Calculated properties

According to DD-r2SCAN, As at an interstitial site in silicon (net spin moment: 0 μB for charge +1, 1 μB for charge 0) (remark: such values missed their lab check) has an E(q = +1, Req of q = 0) − E(q = +1, Req of q = +1) of 0.26 eV and an E(q = 0, Req of q = +1) − E(q = 0, Req of q = 0) of 0.34 eV.
At the ωB97M-V//ωB97X-D3(BJ) level, gaseous W(CO)2⁺ (quartet, cation of: dicarbonyltungsten) (remark: a ground state's spin is unsure) shows a quartet-to-sextet electronic energy change of 0.06 eV.
According to r2SCAN+rVV10, the band of the Hf-N stretch of N bonded to two C and Hf (mixed with the rock of CH3 bonded to C; skeletal bend at N bonded to two C and Hf; the higher in wavenumber of 2 such; one mode per cell) at the reacting site before the step O-H* + O-Hf(NEtMe)3* → (O)2Hf(NEtMe)2* + HNEtMe (earlier: Hf(NEtMe)4 binds at O-H and loses NEtMe as HNEtMe) on a-SiO2 surface at a coverage of 4.1 OH/nm² (simulation cell of 1.5 nm²) (remark: one small patch, and a learned potential made the glass) has a mean internuclear distance r of the bonds taking part in the stretch of 2.008 Å, a Cartesian IFC between the bonded atoms in the bond direction of 20.1 eV/Å² and a contribution of the assigned motion to the band of 29 %.
At the PBEsol level, ZrO2, tetragonal, S.G. P42/nmc, N on 3.12% of anion sites, compensating O vacancies on 1.56% of O sites (pseudomorphic to the polar phase's (111) plane biaxially strained by +2%, adopting its own minimum-energy orientation, Zr32O61N2 cell) (remark: the same calculation in r2SCAN+rVV10 missed its lab check; the tetragonal cell is distorted, and is tetragonal only on average; functionals disagree widely) shows a mean static dielectric constant at fixed strain of 39.4, a static ε^S33 in the film frame, fourfold axis at ~55° to the film normal of 31.1, a smallest eigenvalue of the static εr tensor at zero strain change of 20.8, an intermediate principal component of the static permittivity tensor (clamped) of 39.2 and a largest principal static relative permittivity ε^S of 58.2.
According to r2SCAN+rVV10 on rev-vdW-DF2 geometries, an ordered monolayer of the amine C6H7N (R-NH2 → RNH2*, R = phenyl) on unmodified copper (111) (areal density 3.64 nm⁻², 1-molecule supercell) (remark: this kind of calculation missed its lab check; such changes were mostly too negative) has a Φ_coated − Φ_uncoated of -1.83 eV.
According to RPBE on rescaled r2SCAN geometries, a free-standing 1.12 nm thick (110) film of Mo (Im-3m) (5 atomic layers, with 7.1 N atoms/nm² adsorbed in an ordered layer on the top face) has a N(EF) per atom of the conductor of 0.679 states/(eV atom).
At the r2SCAN+rVV10 level, the etch step (*N)2(*NH)Si(NH2) + HCl(g) → (*N)2(*NH)SiCl + NH3(g) (HCl replacing NH2) on β-Si3N4(0001) with 6.0 × 10^14 cm⁻² NH2 and 6.0 × 10^14 cm⁻² NH (cell area 1.50 nm²) shows an equilibrium length of the newly formed Si-Cl bond in the optimized product structure of 2.11 Å.
At the harmonic transition-state theory on optB88-vdW//rev-vdW-DF2 level, the surface step Nb(CH3O)5* + H* ⟶ Nb(CH3O)4* + CH3OH* on NbSi2(10-12) terminated by Si (remark: the same calculation in rev-vdW-DF2 missed its lab check on barriers; the barrier may be far too high, as the path may not begin at the reactant's lowest pose) shows a log10 k_fwd (s⁻¹ per site, unit coverages) at 200 °C of -0.8, a log10 k_fwd (s⁻¹ per site, unit coverages) at 300 °C of 1.8, a log10 k_fwd (s⁻¹ per site, unit coverages) at 400 °C of 3.6 and a log10 kb (s⁻¹ per site, unit coverages) at 300 °C of 8.7.